Computed values

PBE0-D3(BJ) predicts that the gas-phase reaction Hf(SiMe3)Cl3 → HfCl3 + SiMe3 has a reactant Hf-Si distance to the leaving group of 2.705 angstrom, a total Wiberg-Mayer bond order to the leaving ligand of 0.88, a reciprocal of the compliance constant of the bond that breaks of 117 N/m, a net Bader charge on the leaving group in the reactant of -0.20 e and a D_e to unrelaxed fragments of 264 kJ mol⁻¹.
ωB97X-D3(BJ) predicts that gaseous Zn(GeH3)Cl⁺ (doublet, cation of: chloro(germyl)zinc) has a zero-point energy correction of 0.633 eV, a harmonic wavenumber of the lowest-frequency vibration of 41 cm⁻¹ and a harmonic wavenumber of the highest-frequency mode of 2262 cm⁻¹.
HSE06+rVV10 on r2SCAN+rVV10 geometries gives one Zr atom on free-standing graphene with a trivacancy (remark: not checked against measurements; leaving the opening costs more; this method shows no barrier at that structure) an energy barrier for passing through the monolayer from the landing site of -0.01 eV.
HSE06 hybrid DFT gives H_i near the a-HfO2/a-InGa3Zn2O8 interface (amorphous InGa3Zn2O8 layer, 1.4 Å away from interface 1, bonded to 1 oxygen when the charge is +1, and to 1 indium and 1 zinc when it is -1) (remark: one site in one model; one charge is only metastable; the glass itself may hold the carrier; includes a wider rearrangement of the stack; this method missed its lab check; includes rebonding) a total mass-weighted displacement, +1/-1 of 14.7 amu^½ Å.
HSE06 on r2SCAN+rVV10 geometries predicts that wurtzite-structure GaN containing 25 at.% magnesium and 25 at.% zirconium relative to total cations (zero pressure, one Ga24Mg12Zr12N48 SQS) (remark: this method missed its lab check) has a calculated band gap (counting any defect levels) of 2.96 eV.
LC-ωPBE-D3(BJ)/SMD//B3LYP-D4 with no outer waters predicts that the aqueous conversion of [BiCl2(OH)(H2O)2] (distorted square pyramidal, singlet) to [BiCl2(OH)] (trigonal pyramidal, singlet) (any H2O consumed or released counted as liquid water) (remark: not checked against measurements) has a ΔG⦵ at 25 °C of -8.3 kJ mol⁻¹.
PBE0-D3(BJ)//ωB97X-D3(BJ) gives the gas-phase dissociative ionization e⁻ + Si(NMe2)3(OMe) → Si(NMe2)3 + OCH3⁺ (rearranged) + 2 e⁻ (remark: not checked against measurements) a minimum energy thermochemically required for the reaction at 0 K of 12.23 eV.
PBEsol on HSE06 geometries predicts that a Ga–Zn defect pair (Ga_Si–Zn_Si) in diamond cubic Si (space group Fd-3m, No. 227) (charge 0, spin 1/2, about Cs symmetry, nucleus: Si with 4 Si at 2.35 to 2.36 Å, 3.8 Å from the atom with the most spin, mean of 2 alike) (remark: probably depends on the cell's size) has an atomic spin population (Voronoi partitioning) of 0.020 electrons.
PBE0-D3(BJ)//ωB97X-D3(BJ) predicts that the reaction MnO3Cl(g) + e⁻ → MnO3⁺(g, rearranged) + Cl⁻(g) + e⁻ (remark: not checked against measurements; the double hybrid and the other functionals disagree) has a minimum energy thermochemically required for the reaction at 0 K of 8.95 eV.
r2SCAN meta-GGA gives an O atom (bonded to 1 In and 2 Ga; 3.91 Å from the defect) at interstitial H (charge -1; as H on metal; nearest metals Ga at 1.6 Å, In at 2.2 Å, Ga at 3.0 Å, Zn at 3.0 Å and Ga at 3.3 Å) in In-Ga-Zn oxide (amorphous, 2:3:1 metal atomic ratio) (remark: such values missed their lab check; a learned potential made the glass; usually not the lowest form at this charge; includes a lasting rearrangement of the glass) an oxygen-17 quadrupolar coupling C_Q of 4.82 MHz and a η_Q of 0.73.
HSE06-D3(BJ)//r2SCAN+rVV10 gives the reaction O-H* + ZrCl4 → O-ZrCl3* + HCl (first ligand exchange) on hydroxylated β-Ga2O3(010) surface (5.8 terminal OH nm⁻², 5.8 bridging OH nm⁻²) (surface cell area 1.37 nm²) (remark: not checked against measurements) an adsorption energy of the reactant before it reacts (negative values mean binding) of -2.57 eV and an overall reaction energy at the best site found, separated reactants to separated products of -2.05 eV.
r2SCAN meta-GGA predicts that regular In-O bond near the a-Al2O3/a-InGaZnO4 interface (3.3 Å into the amorphous InGaZnO4 from interface 2, total charge 0, reaction: In-O + HF → In-F + H-O) (remark: one path at one site in one model; the start was held apart, and is no minimum; the start is hardly a minimum; more than one step, with one saddle converged; the path dips below its start; not checked against measurements) has a forward activation energy of 0.00 eV.